{"formula": "amorphous HfO2 with 6.7 OH per nm²", "case": "reaction [C4H10O3P]H* + Hf(NMe2)4 → [C4H10O3P]Hf(NMe2)3* + HNMe2 (Hf(NMe2)4 = tetrakis(dimethylamido)hafnium) at a full inhibitor layer of butylphosphonic acid (bound by BuPO3H2 + OH* → PC4H10O3* + H2O; 3.3 per nm²), 1.19 nm² cell, gas at 10 Pa", "xc": "transition-state theory on ωB97M-V//r2SCAN+rVV10", "remark": "not checked against measurements; from a constrained structure, not a true saddle; one patch of a glass that a learned potential made; the separated products may be too high; the top may be a constrained point on the way into the layer; with estimated vibrations", "log10 of the net rate per site in s⁻¹ at 150 °C, ignoring competing reactions": -2.9, "log10 of the net rate per site in s⁻¹ at 250 °C, ignoring competing reactions": -3.9, "log10 of the net rate per site in s⁻¹ at 350 °C, ignoring competing reactions": -4.5}
{"formula": "amorphous InGaZnO₄ quenched at 3 K/ps", "case": "Ga atom (neighbours O at 1.84, 1.84 and 2.02 Å; nearest metal Zn at 2.78 Å; 2.04 Å from the defect) with the most spin in its sphere at an O vacancy (charge +1; the missing O was bonded to 1 In, 1 Ga and 2 Zn; nearest metals Zn at 1.9 Å, Ga at 2.0 Å, In at 2.5 Å, Zn at 2.9 Å and Ga at 3.7 Å)", "xc": "LAK on r2SCAN geometries", "remark": "not checked against measurements; a learned potential made the glass; the isotropic part lacks core polarization; this form is never the stable one in HSE06", "Ga-69 isotropic HFCC [MHz]": 3176, "principal ⁶⁹Ga hyperfine coupling constant of smallest magnitude [MHz]": 3097, "intermediate-magnitude principal value of the ⁶⁹Ga hyperfine tensor [MHz]": 3099, "⁶⁹Ga HFC tensor principal value of greatest magnitude [MHz]": 3333}
{"formula": "gas-phase dissociative electron attachment e⁻ + Ru(acac)(CO)2 → Ru(CO)2 + acac⁻", "case": "acac: acetylacetonato", "xc": "B2GP-PLYP-D3(BJ)//ωB97X-D3(BJ)", "remark": "not checked against measurements", "thermodynamic threshold (T = 0 K) [eV]": 1.52}
{"formula": "lutetium nickel silicide (LuNi₂Si₂)", "sg": "I4/mmm, No. 139", "case": "J ⟂ [010] within the (101) surface plane, single crystal, Fuchs-Sondheimer-type diffuse surfaces with p = 0", "xc": "r2SCAN + a Boltzmann size-effect model", "remark": "not checked against measurements; its bulk resistivity comes from a calculation that missed its lab check", "resistivity at 295 K for a film thickness of 5 nm [μΩ cm]": 20.2, "resistivity at 295 K for a film thickness of 10 nm [μΩ cm]": 16.4, "resistivity at 295 K for a film thickness of 20 nm [μΩ cm]": 14.5}